wurtzite CdSe (P6₃mc) in which 2.78% of the Se sites hold I, a dopant density of 4.9×10²⁰ cm⁻³, ordered neutral dopants, r2SCAN+rVV10 lattice parameters of the pristine host, spin-orbit coupling neglected; LAK on r²SCAN geometries (remark: not checked against measurements); Fermi level above the conduction band edge: 1.007 eV
Zn2SnO4 (P4122), with 6.25% of Zn replaced by Ti (1.5 × 10^21 cm^-3), periodically repeated neutral dopants, site with 6 O neighbors and point symmetry 2, r2SCAN lattice constants of the pristine host, no SOC; LAK on r²SCAN geometries (remark: not checked against measurements; the Fermi level is uncertain); Fermi level above the conduction band edge: 1.327 eV
Ge_Ga-doped α-Ga2O3 (R-3c) at 6.25% Ga-site occupancy (2.6×10^21 cm^-3), periodic neutral impurities, r2SCAN lattice of the undoped host, spin-orbit coupling neglected; LAK on r²SCAN geometries (remark: not checked against measurements); Fermi level above the conduction band edge (undoped host with as many electrons in rigid bands): 1.784 eV; density of states at the Fermi level (undoped host with as many electrons in rigid bands): 3e+21 per eV per cm³
Zn2SnO4 (P4122) with W on 12.5% of the Sn sites (1.5×10²¹ cm⁻³), periodic array of neutral dopants, at the undoped r2SCAN lattice, no spin-orbit coupling; r²SCAN (remark: not checked against measurements; dopant states pin the Fermi level, so the carrier count is an estimate); Fermi level above the conduction band edge: 0.563 eV
BP (F-43m) with Ge on 6.25% of the B sites (2.7×10²¹ cm⁻³), periodic array of neutral dopants, at the undoped r2SCAN lattice, no spin-orbit coupling; HSE06 on r²SCAN geometries (remark: not checked against measurements); Fermi level above the conduction band edge (undoped host with as many electrons in jellium): 0.486 eV
GaP (F-43m) with Se replacing 3.12% of the P atoms (7.7×10²⁰ cm⁻³), periodic neutral impurities, r2SCAN lattice of the undoped host, spin-orbit coupling neglected; TASK on r²SCAN geometries (remark: not checked against measurements; the sampled k-points may miss some valleys); Fermi level above the conduction band edge (undoped host with as many electrons in jellium): 0.225 eV
diamond:Sb (Fd-3m host, 3.12% Sb occupancy of the C sites, 5.5×10²¹ dopants per cm³), periodic neutral impurities, r2SCAN lattice of the undoped host, spin-orbit coupling neglected; r²SCAN (remark: not checked against measurements); Fermi level above the conduction band edge (undoped host with as many electrons in jellium): 0.643 eV
GaP:Si (F-43m, [Si] = 1.5×10²¹ cm⁻³, 6.25% of the Ga sublattice), periodic neutral impurities, r2SCAN lattice of the undoped host, spin-orbit coupling neglected; LAK on r²SCAN geometries (remark: not checked against measurements; the sampled k-points may miss some valleys); Fermi level above the conduction band edge (undoped host with as many electrons in jellium): 0.306 eV
cubic BN (F-43m) with S/(S+N) = 1.56% (1.3×10²¹ cm⁻³), periodic neutral impurities, r2SCAN lattice of the undoped host, spin-orbit coupling neglected; LAK on r²SCAN geometries (remark: not checked against measurements); Fermi level above the conduction band edge: 0.442 eV
iodine-doped R3m InGaZnO4 with a dopant concentration of 1.4×10²¹ cm⁻³ (2.78% of the oxygen sites), Ga and Zn in separate layers, periodic neutral dopants, site beside 1 Ga and 3 Zn, undoped r2SCAN lattice, no SOC; TASK on r²SCAN geometries (remark: not checked against measurements); Fermi level above the conduction band edge: 1.257 eV
ZnO:Ge (P63mc, [Ge] = 1.2×10²¹ cm⁻³, 2.78% of Zn sites), regular array of uncharged dopant atoms, r2SCAN-optimized cell of the undoped host, site point group 3m, spin-orbit effects omitted; TASK on r²SCAN geometries (remark: not checked against measurements; another form is close in energy, and other methods may prefer it); Fermi level above the conduction band edge (undoped host with as many electrons in rigid bands): 1.615 eV; density of states at the Fermi level (undoped host with as many electrons in rigid bands): 3e+21 per eV per cm³
cubic ZnS (F-43m) with I/(I+S) = 6.25% (1.6×10²¹ cm⁻³), periodic neutral impurities, r2SCAN lattice of the undoped host, spin-orbit coupling neglected; LAK on r²SCAN geometries (remark: not checked against measurements); Fermi level above the conduction band edge (undoped host with as many electrons in rigid bands): 1.079 eV; density of states at the Fermi level (undoped host with as many electrons in rigid bands): 8.2e+21 per eV per cm³
InN in the P63mc structure containing 8.9×10²⁰ tellurium impurities per cubic centimeter on 2.78% of the nitrogen lattice positions, periodic neutral impurities, r2SCAN lattice of the undoped host, spin-orbit coupling neglected; r²SCAN (remark: not checked against measurements); Fermi level above the conduction band edge (undoped host with as many electrons in rigid bands): 1.582 eV; density of states at the Fermi level (undoped host with as many electrons in rigid bands): 1.7e+21 per eV per cm³
MgZnO2 (Pmc21) with 12.5% of the Mg sites occupied by Al (2.6×10²¹ cm⁻³), ordered alloy supercell, periodic charge-neutral doping, pristine r2SCAN lattice constants, SOC not included; LAK on r²SCAN geometries (remark: not checked against measurements); Fermi level above the conduction band edge (undoped host with as many electrons in rigid bands): 1.553 eV; density of states at the Fermi level (undoped host with as many electrons in rigid bands): 3.4e+21 per eV per cm³
heavily Se-doped In2O3 (Ia-3) with 3.12% substitution on the In sublattice (9.5×10²⁰ cm⁻³), periodically repeated neutral dopants, site with 6 O neighbors and point symmetry 1, r2SCAN lattice constants of the pristine host, no SOC; HSE06 on r²SCAN geometries (remark: not checked against measurements; another form is close in energy, and other methods may prefer it); Fermi level above the conduction band edge (undoped host with as many electrons in jellium): 1.230 eV
cubic BN (F-43m) with O/(O+N) = 6.25% (5.3×10²¹ cm⁻³), periodic neutral impurities, r2SCAN lattice of the undoped host, spin-orbit coupling neglected; HSE06 on r²SCAN geometries (remark: not checked against measurements); Fermi level above the conduction band edge (undoped host with as many electrons in rigid bands): 1.160 eV; density of states at the Fermi level (undoped host with as many electrons in rigid bands): 7.8e+21 per eV per cm³
R3m-structured InGaZnO4 with 4.9×10²⁰ Sn atoms per cubic centimeter in place of 4% of its Zn atoms, Ga/Zn layer-ordered crystal, periodic neutral dopants, pristine r2SCAN cell, no SOC; r²SCAN (remark: not checked against measurements); Fermi level above the conduction band edge (undoped host with as many electrons in jellium): 1.140 eV
cubic BN (F-43m) with Si on 6.25% of the B sites (5.3×10²¹ cm⁻³), periodic array of neutral dopants, at the undoped r2SCAN lattice, no spin-orbit coupling; r²SCAN (remark: not checked against measurements); Fermi level above the conduction band edge (undoped host with as many electrons in jellium): 1.132 eV
heavily Te-doped Si3Ge (P-4m2) with 1.04% substitution on the Si sublattice (3.8×10²⁰ cm⁻³), ordered alloy, neutral dopants (periodic supercell), site neighbored by 2 Si and 2 Ge, pristine r2SCAN lattice, site symmetry mm2, spin-orbit coupling excluded; r²SCAN (remark: not checked against measurements; another form is close in energy, and other methods may prefer it; the sampled k-points may miss some valleys); Fermi level above the conduction band edge (undoped host with as many electrons in jellium): 0.399 eV
GaSb (F-43m) with Ge on 6.25% of the Ga sites (1.1×10²¹ cm⁻³), periodic array of neutral dopants, at the undoped r2SCAN+rVV10 lattice, no spin-orbit coupling; HSE06 on r²SCAN geometries (remark: not checked against measurements; the sampled k-points may miss some valleys); Fermi level above the conduction band edge (undoped host with as many electrons in jellium): 0.612 eV
ZnO in the P63mc structure containing 5.9×10²⁰ vanadium impurities per cubic centimeter on 1.39% of the zinc lattice positions, periodic neutral impurities, r2SCAN lattice of the undoped host, spin-orbit coupling neglected; LAK on r²SCAN geometries (remark: not checked against measurements); Fermi level above the conduction band edge (undoped host with as many electrons in rigid bands): 0.835 eV; density of states at the Fermi level (undoped host with as many electrons in rigid bands): 1.4e+21 per eV per cm³